Within hybrid DFT (HSE06), HfO2:Sn (12.5 cat%) in the monoclinic P21/c phase (no applied stress, one SQS realization with cell contents Hf28Sn4O64) (remark: not checked against measurements) is found to have a smallest pseudocubic lattice constant of 5.126 angstrom, an intermediate pseudocubic lattice parameter of 5.148 angstrom and a long-axis lattice parameter of the pseudocubic cell of 5.327 angstrom.
Within PBE0-D3(BJ)/SMD//B3LYP-D4, Zr–N bond scission in ZrF3-NHZr(OH)3 (oxidized Zr nitride surface cluster) by aqueous H2O2 with retention of the O–O bond (extra explicit H2O: 3, etchant: 1 mol/L, path: alternative to lowest found, mechanism: metal binds incoming group first) (remark: this method missed its lab check; the metal has fewer neighbors than in many solids, so may react far more easily than its film; the metal may hold too few waters; ωB97M-V's barriers on metals are below measured ones; forms with a further bridge, which can be much lower, were left out) is found to have a maximum Gibbs energy rise from the reactants or any minimum to a later transition state at 25 °C of 49.6 kJ/mol.
outdiffusion of atomic sulfur at the nickel/silicon-terminated NiSi(111) surface (axes b < a < c, 1.3 S atoms/nm², from its most stable site up to 2.15 Å deep to that on the surface) was studied in RPBE + harmonic transition-state theory on rescaled rev-vdW-DF2 geometries and vibrations (remark: not checked against measurements; a whole plane shifted sideways, so it may depend on the slab's size; metastable, as a structure with a displaced host atom lies over 1 eV lower; rough, as the saddle is mainly a motion of other atoms; the saddle leads to a state with a displaced host atom; almost no barrier, so only a formal rate), where its log10 k (k in s⁻¹) at 200 °C equals 13.0, its log10 k (k in s⁻¹) at 300 °C equals 13.0 and its log10 k (k in s⁻¹) at 400 °C equals 13.0.
Within rev-vdW-DF2, H loss from CH3CH2CH3* to give CH3CH2CH2* and H* on the Si-terminated (210) facet of TiSi (axis convention b < c < a) (remark: this method missed its lab check) is found to have an activation energy from the adsorbed reactant of 1.05 eV and a transition-state energy referenced to the vapor-phase reactant of 0.61 eV.
The reaction PH3(g) + H* → PH2* + H2(g) (exchange with a surface group; the two bonds swap partners) at a surface Ge atom on H-covered Ge(111) (1.25 nm² cell) was studied in r2SCAN+rVV10, where its new P-Ge bond length in the product equals 2.34 angstrom.
tetragonal-phase (P4mm) BaTiO3(001) with SrO-terminated SrVO3(001) top and bottom contacts shorted together (17 cation layers, TiO2-terminated, cubic perovskite SrVO3 strained to match the film, abrupt interfaces, single domain) was studied in LDA on r2SCAN+rVV10 geometries (remark: the same calculation in HSE06 missed its lab check; sensitive to spin; carriers spilled into the film in r2SCAN+rVV10, so barriers and fields reflect a pinned band edge, not the interface), where its electron injection barrier at the electrode from which the polarization points away equals 0.26 eV, its electron Schottky barrier height with polarization pointing toward the interface equals -0.26 eV, its hole Schottky barrier height with polarization pointing away from the interface equals 1.50 eV and its EF − EV at the interface that the polarisation points towards equals 2.02 eV.
gaseous ZnFBr (name: bromofluorozinc) was studied in ωB97X-D3(BJ), where its zero-point energy correction equals 0.078 eV.
Within DFT (r2SCAN), interstitial B at the coincidence interface of Si-terminated CoSi2(111) with Ta-terminated WC-type TaN(0001) (one solute atom per 0.86 nm², matched at 7:12 surface cells, rotated by 10.9°, TaN strained by -2.2% and -2.2%) (remark: not checked against measurements; an idealized interface, with no sites tried inside the TaN; the conductor would break within itself first) is found to have an E_seg,FS (interstitial site in bulk CoSi2, solute on the TaN fracture surface, negative if favourable) of -2.24 eV.
Within DFT (r2SCAN), wurtzite GaN with 12.5% Ca and 12.5% Si on the cation sublattice (σ = 0, monodomain, single SQS configuration, Ga36Ca6Si6N48) (remark: not checked against measurements) is found to have a second-order elastic constant C11 of 293 GPa, a second-order elastic constant C12 of 124 GPa, a second-order elastic constant C13 of 100 GPa, a second-order elastic constant C33 of 316 GPa and a second-order elastic constant C44 of 81 GPa.
Within CCSD(T)//ωB97X-D3(BJ), the gas-phase dissociative ionization e⁻ + PtF4 → PtF3⁺ + F + 2 e⁻ (remark: not checked against measurements; a ground state's spin is unsure) is found to have a thermochemical threshold at 0 K of 14.62 eV.
S at the O position paired with N at the O position (S(O)–N(O)) in monoclinic HfO2 (P21/c, monoclinic) (charge -1, on the O site with 3 Hf at 2.04 to 2.14 Å and the O site with 4 Hf at 2.14 to 2.25 Å, atom: Hf with 5 O at 2.10 to 2.22 Å, 1 N at 2.12 Å and 1 S at 2.38 Å, 2.1 Å from the defect) was studied in HSE06 ΔSCF on r2SCAN geometries (remark: such values missed their lab check, which had only other elements; the frozen core may make Hf's shifts 10 to 20% too large), where its Hf 4f binding energy shift with respect to the pristine bulk equals -0.84 eV.
Within RPBE//rev-vdW-DF2, splitting of chemisorbed CH2NH2 into adsorbed CHNH2 and a hydrogen adatom on Si-terminated WSi2(112) with the tetragonal structure (remark: not checked against measurements; the surface itself rearranges) is found to have a reaction energy with each species adsorbed separately of 0.34 eV.
Within r2SCAN+rVV10 + transition-state theory with a kT/h prefactor, a Si dangling bond (backed by three N) near the interface of Si3N4 on the polar faces of Al0.25Ga0.75N (5.1 Å into the amorphous Si3N4 from interface 2, the N face, (000-1), of Al0.25Ga0.75N against Si3N4, total charge 0, reaction: Si• + HF → Si-F + H) (remark: one path at one site in one model; a higher saddle may be missing; more than one step, with one saddle converged; not checked against measurements) is found to have a log10 of the ZPE-corrected reverse rate constant in s⁻¹ at 125 °C of 5.9 and a log10 of the ZPE-corrected reverse rate constant in s⁻¹ at 400 °C of 9.0.
Within rev-vdW-DF2, the reaction CCHO* + O* → CCO* + OH* on Ir(211) (remark: this method missed its lab check) is found to have an energy barrier measured from the isolated adsorbed reactants of 1.62 eV.
A C atom (in a molecule with no bond to the surface; bonded to H and 2 C; one of 5 alike) of intact adsorbed PhSH on amorphous Al2O3 with 7.2 OH per nm² (coverage 0.90 per nm²) was studied in r2SCAN on r2SCAN+rVV10 geometries (remark: one small patch, and a learned potential made the glass; the surface is metastable, as it has a lower form), where its ground-state Bader charge of C equals -0.04 e, its Bader charge on C in the core-hole state, including the charge of the hole equals -1.23 e, its ΔN_Bader of the adsorbate (core-hole state minus ground state, overestimates charge transfer) equals 0.08 and its spread of the C 1s initial-state shifts across like atoms (highest minus lowest) equals 0.25 eV.
Within r2SCAN ΔSCF, Te at the O position (Te(O)) in bixbyite In2O3 (Ia-3, cubic) (charge 0, atom: O with 4 In at 2.10 to 2.57 Å and 1 Te at 2.68 Å, 2.7 Å from the defect) (remark: such values missed their lab check) is found to have an O 1s binding energy shift with respect to the pristine bulk of -0.62 eV, an O 1s BE shift due to initial-state effects, relative to the perfect lattice of -0.40 eV and a final-state term of the O 1s CLS (referenced to the defect-free bulk) of -0.22 eV.
the Cl⁻ + SiH dissociation channel of isolated SiHCl⁻ was studied in ωB97M-V//ωB97X-D3(BJ) (remark: not checked against measurements), where its energy change on dissociation at 0 K equals 1.97 eV.
an extra Al atom in FSG dielectric (SiOF) (7% F) (charge +1 e, most stable site in each amorphous cell, cell-averaged) was studied in DFT (r2SCAN) (remark: the glass is a bond-switching model), where its Bader charge of Al equals 2.54 e and its total magnetization equals 0 μB.
Within HISS, a missing Zn atom paired with a missing O atom (V(Zn)–V(O)) in InGaZnO4 (P2/m, monoclinic) (cation-ordered structure, O site coordinated by 2 Ga + 2 Zn (mean distance 1.99 Å), total magnetic moment 1 μB for q = +1 and 0 μB for q = 0) (remark: one charge is never the lowest (negative U); such values missed their lab check) is found to have an emission FWHM at 0 K for electron capture in charge state +1 of 0.54 eV.
Within rev-vdW-DF2, SiI4 on the Si-terminated (111) surface of NiSi2 (remark: this method missed its lab check on binding energies; an adsorbate has partly split) is found to have a ΔG_ads (harmonic approximation, 200 °C, 10 Pa) of 0.29 eV, a ΔG_ads (harmonic approximation, 300 °C, 10 Pa) of 0.54 eV and a ΔG_ads (harmonic approximation, 400 °C, 10 Pa) of 0.78 eV.
wurtzite AlN with 8.33% Mg and 8.33% Zr on the cation sublattice ((0001) film, -3% epitaxial strain, one Al40Mg4Zr4N48 SQS supercell) was studied in r2SCAN+rVV10, where its mass per unit volume equals 3.650 g/cm³, its effective polar phonon frequency perpendicular to c equals 670 cm⁻¹ and its effective frequency of polar phonons polarized along c equals 588 cm⁻¹.
Within r2SCAN with half a core hole, an O atom (of a hydroxyl; neighbours In at 2.13 Å (which has 6 O), In at 2.16 Å (5 O), Ga at 2.28 Å (6 O); H at 0.985 Å; 0.99 Å from the defect) at interstitial H (charge +1; as a hydroxyl; nearest metals In at 2.6 Å, Ga at 2.8 Å, In at 2.8 Å, Ga at 3.0 Å and Ga at 3.0 Å) in amorphous In-Ga oxide (In:Ga = 1:1) (remark: such values missed their lab check; a learned potential made the glass) is found to have an O K-edge onset energy relative to that of the same atom in the defect-free cell of 1.90 eV and a centre-of-gravity shift of the O K-edge absorption spectrum with respect to the same atom in the defect-free cell of 1.15 eV.
An interstitial Au atom (Au(i)) in diamond cubic Si (charge 0, spin 1/2, about Td symmetry, nucleus: Si with 4 Si at 2.36 Å, 4.7 Å from the atom with the most spin, mean of 4 alike) was studied in r2SCAN on HSE06 geometries (remark: this charge is never the stable one; probably depends on the cell's size; the isotropic part lacks core polarization), where its ²⁹Si Fermi contact term equals -20.7 MHz and its ²⁹Si dipolar hyperfine coupling T (A∥ = a_iso + 2T) equals -0.37 MHz.
subsurface interstitial P under the Ni-terminated δ-Ni2Si(100) surface (axes b < a < c, 1.9 P atoms/nm², most stable site up to 2.15 Å deep) was studied in BEEF-vdW on rescaled rev-vdW-DF2 geometries (remark: the same calculation in rev-vdW-DF2 missed its lab check on pure metals; the clean slab may be magnetic; a host atom moved far off its site), where its reaction energy ΔE for PH3(g) → absorbed P + 3/2 H2(g) (ΔE < 0 exothermic) equals -0.25 eV.
Within PBE0-D3(BJ)//ωB97X-D3(BJ), the gas-phase dissociative electron attachment e⁻ + TeCl(SMe) → TeCl + SMe⁻ (remark: not checked against measurements) is found to have a thermochemical threshold at 0 K of 0.56 eV.
The reaction Ru(EtCp)(dmpd) → Ru(dmpd)* + EtCp* (Ru(EtCp)(dmpd) = (2,4-dimethylpentadienyl)(ethylcyclopentadienyl)ruthenium) at a full inhibitor layer of aniline (bound by aniline → C6H6N* + ½ H2; 4.5 per nm²) on clean (100)-oriented TiN surface (1.78 nm² supercell) was studied in rev-vdW-DF2//r2SCAN+rVV10 (remark: not checked against measurements; a structure isn't fully relaxed; a surface atom is drawn up, over an unknown barrier; from a constrained structure, not a true saddle; its electronic state is in doubt), where its ΔETS (vs. separated reactants) equals 5.30 eV, its activation barrier from the adsorbed state equals 5.78 eV and its transition-state energy difference between the inhibited and uninhibited surfaces (inhibited − uninhibited, each at its best site) equals 4.68 eV.
Within rev-vdW-DF2, the dissociation step *CH3C(CH3)(O)NC(CH3)N → *CH3C(CH3)O + *CH3C(N)N on the (111) facet of Cu (remark: this method missed its lab check; the top lies below the separated reactants or products) is found to have an activation energy from the adsorbed reactant of 0.97 eV.
A Zn atom (bonded to 5 O at 2.02 to 2.24 Å) in amorphous In-Ga-Zn-O (In:Ga:Zn = 2:2:1) (defect-free, melt-quenched sample 1) was studied in r2SCAN with semicore states (remark: such values missed their lab check; a learned potential made the glass), where its ⁶⁷Zn NMR quadrupolar coupling parameter C_Q equals 12.0 MHz.
Within r2SCAN + Boltzmann transport with a constant mean free path, CaCu5-type YCu5 (P6/mmm, hexagonal) (r2SCAN lattice parameters and atomic positions) (remark: not checked against measurements) is found to have a three-axis-averaged transverse orbital Δρ/ρ(0) at Bℓ = 100 T nm (ℓ the mean free path) of 3.1 %, a three-axis-averaged transverse orbital Δρ/ρ(0) at Bℓ = 1000 T nm (ℓ the mean free path) of 55 %, a three-axis-averaged longitudinal orbital magnetoresistance at Bλ = 100 T·nm of 1.5 % and a three-axis-averaged longitudinal orbital magnetoresistance at Bλ = 1000 T·nm of 20 %.
An interstitial Cu atom (Cu(i)) in 2H-MoS2 was studied in hybrid DFT (HSE06), where its d_min(Cu–S), q = +1 equals 2.15 angstrom and its d_min(Cu–S), q = 0 equals 2.15 angstrom.
Within ωB97M(2)//PBE0-D3(BJ), the gas-phase reaction SiH3(StBu) → SiH2 + tBuSH (remark: not checked against measurements) is found to have a molar enthalpy of reaction, Δ_rH_m, at 298 K of 274.9 kJ/mol.
The reaction O-[C4H12NSi]* + Hf(NMe2)4 → O-Hf(NMe2)3* + [C4H12NSi]NMe2 (Hf(NMe2)4 = tetrakis(dimethylamido)hafnium) at a full inhibitor layer of bis(dimethylamino)dimethylsilane (bound by SiMe2(NMe2)2 + H* → SiC4H12N* + C2H7N; 2.1 per nm²), less one molecule per cell, on amorphous SiO2 surface bearing 4.1 OH groups per nm² (supercell area 1.45 nm², p_gas = 10 Pa) was studied in transition-state theory on rev-vdW-DF2//r2SCAN+rVV10 (remark: not checked against measurements; one patch of a glass that a learned potential made; the reference layer relaxed to a lower form; the slab has a lower form; with estimated vibrations), where its log10 of the rate constant from the adsorbed state in s⁻¹ at 250 °C equals -6.0.